First-principles data

orthorhombic Y<sub>2</sub>LuSc<sub>3</sub>Pd<sub>6</sub> in Immm, No. 71; DFT-PBEsol; density ρ 8.236 g cm⁻³; average distance from each atom to its closest neighbor 2.877 Å; a-axis length 4.750 Å; unit cell dimension b 6.701 Å; length of lattice vector c 14.27 Å; mean Y–neighbor distance (8 nearest neighbors) 2.925 Å
Mg6Tl3InGa6 in C2; DFT-PBEsol; density ρ 6.403 g cm⁻³; average distance from each atom to its closest neighbor 2.954 Å; a-axis length 6.185 Å; unit cell dimension b 17.61 Å; length of lattice vector c 6.156 Å; conventional unit-cell parameter β 91.83 °
cubic Y<sub>3</sub>ScRh<sub>4</sub>Te<sub>4</sub> in P-43m, No. 215; hybrid DFT (HSE06); density ρ 7.740 g cm⁻³; average distance from each atom to its closest neighbor 2.755 Å; a-axis length 6.421 Å; mean Sc–neighbor distance (4 nearest neighbors) 2.704 Å; mean Y–neighbor distance (4 nearest neighbors) 2.807 Å
CeNiSi4 in Cmcm; DFT (r2SCAN); density ρ 5.303 g cm⁻³; average distance from each atom to its closest neighbor 2.473 Å; a-axis length 3.836 Å; unit cell dimension b 17.39 Å; length of lattice vector c 5.843 Å; mean shortest distance from Si to any other atom 2.392 Å
cubic MgCd<sub>3</sub>Se<sub>4</sub> in P-43m, No. 215; hybrid DFT (HSE06); density ρ 4.971 g cm⁻³; average distance from each atom to its closest neighbor 2.609 Å; a-axis length 6.094 Å; mean Se–neighbor distance (4 nearest neighbors) 2.639 Å
triclinic Zn<sub>5</sub>CdB<sub>2</sub>P<sub>2</sub>O<sub>14</sub> in P1, No. 1; DFT (r2SCAN); density ρ 4.592 g cm⁻³; average distance from each atom to its closest neighbor 1.608 Å; a-axis length 4.950 Å; unit cell dimension b 8.014 Å; length of lattice vector c 8.170 Å; mean Zn–neighbor distance (4 nearest neighbors) 2.024 Å
cubic Ba<sub>4</sub>Mg<sub>3</sub>Cd in Im-3m, No. 229; DFT-PBEsol; density ρ 3.990 g cm⁻³; average distance from each atom to its closest neighbor 3.675 Å; a-axis length 8.488 Å; mean Mg–neighbor distance (8 nearest neighbors) 3.675 Å; mean Cd–neighbor distance (8 nearest neighbors) 3.675 Å
Hf2ScPt2Ag3 in Amm2; DFT (r2SCAN); density ρ 12.26 g cm⁻³; average distance from each atom to its closest neighbor 2.770 Å; a-axis length 3.260 Å; unit cell dimension b 12.70 Å; length of lattice vector c 7.302 Å; mean Sc–neighbor distance (12 nearest neighbors) 3.012 Å
orthorhombic Sr<sub>2</sub>Ag<sub>3</sub>Au<sub>3</sub>Ga<sub>8</sub> in Immm, No. 71; DFT-PBEsol; density ρ 8.386 g cm⁻³; average distance from each atom to its closest neighbor 2.714 Å; a-axis length 6.150 Å; unit cell dimension b 6.167 Å; length of lattice vector c 17.20 Å; mean Ag–neighbor distance (5 nearest neighbors) 2.644 Å
La2Cu3Pd3Ni4 in Cmmm; DFT (r2SCAN); density ρ 8.982 g cm⁻³; average distance from each atom to its closest neighbor 2.582 Å; a-axis length 5.184 Å; unit cell dimension b 8.843 Å; length of lattice vector c 8.247 Å; mean Pd–neighbor distance (8 nearest neighbors) 2.563 Å
tetragonal Mn<sub>4</sub>NiPd<sub>5</sub>Cu<sub>2</sub> in I4/mmm, No. 139; DFT (r2SCAN); density ρ 9.251 g cm⁻³; average distance from each atom to its closest neighbor 2.623 Å; a-axis length 4.349 Å; length of lattice vector c 17.80 Å; mean Pd–neighbor distance (14 nearest neighbors) 2.805 Å; mean Ni–neighbor distance (14 nearest neighbors) 2.813 Å
tetragonal La<sub>4</sub>HfZrRu<sub>2</sub>As<sub>4</sub>O<sub>4</sub> in I-42m, No. 121; DFT (r2SCAN); density ρ 7.446 g cm⁻³; average distance from each atom to its closest neighbor 2.502 Å; a-axis length 5.731 Å; length of lattice vector c 18.89 Å; mean Zr–neighbor distance (8 nearest neighbors) 2.759 Å; mean Hf–neighbor distance (8 nearest neighbors) 2.746 Å